First-principles data

We ran DD-PBE0 on HSE06 geometries on S on O's site next to S on O's site in wurtzite ZnO (space group P63mc) (charge +1, spin 1/2, about Cs symmetry, nucleus: Zn with 3 O at 1.93 to 1.94 Å and 1 S at 2.34 Å, 2.34 Å from the atom with the most spin, mean of 2 alike) (remark: this charge is never the stable one) and found that its C<sub>Q</sub>(⁶⁷Zn) is 28.1 MHz and its net unpaired spin inside the atomic Voronoi polyhedron is 0.040 electrons.